Calculated properties

crystal	symmetry	system	method	remark	result
wurtzite GaN	P63mc	Mn on Ga's site next to Sn on Ga's site, net spin 3 μB at charge +2 and 4 μB at charge +1	HISS	the pair isn't bound at some charges; such barriers missed their lab check, and real ones can be far lower	classical capture barrier from the configuration-coordinate curves (hole capture at charge +1) 0.01 eV; Marcus capture barrier (hole capture at charge +1) 0.02 eV
α-Al2O3	-	Te_O defect, spin state with total moment 1 μB for defect charge +1 and 0 μB for defect charge 0	HISS	from an extrapolated curve; such barriers missed their lab check, and real ones can be far lower	classical capture barrier from the configuration-coordinate curves (hole capture at charge 0) 2.11 eV
monoclinic HfO2	P2_1/c	C_O–La_Hf complex, oxygen site having 4 hafnium neighbours, mean distance 2.20 Å, excess of spin-up over spin-down worth 0 μB at charge -1 and 1 μB at charge -2, charge -1 relaxed to a metastable form	HISS	a lower electronic state was found; such barriers missed their lab check, and real ones can be far lower	classical capture barrier from the configuration-coordinate curves (electron capture at charge -1) 1.66 eV; Marcus capture barrier (electron capture at charge -1) 1.58 eV
bixbyite In2O3	Ia-3	Au_In defect, indium site having 6 oxygen neighbours, mean distance 2.18 Å, excess of spin-up over spin-down worth 1 μB at charge +1 and 0 μB at charge 0, charge 0 relaxed to a metastable form	DD-r2SCAN	one charge is never the lowest (negative U); the host also self-traps holes; from an extrapolated curve; such barriers missed their lab check, and real ones can be far lower	classical capture barrier from the configuration-coordinate curves (hole capture at charge 0) 0.23 eV
ordered Hf0.5Zr0.5O2	Pc	Ga_Hf–V_O complex, O site, CN = 2 Hf + 1 Zr, ⟨d⟩ = 2.11 Å, M = 1 μB (q = 0) and 0 μB (q = -1)	hybrid DFT (HSE06)	one charge is never the lowest (negative U); one vibration describes it poorly; such barriers missed their lab check, and real ones can be far lower	classical capture barrier from the configuration-coordinate curves (electron capture at charge 0) 0.18 eV; Marcus capture barrier (electron capture at charge 0) 0.06 eV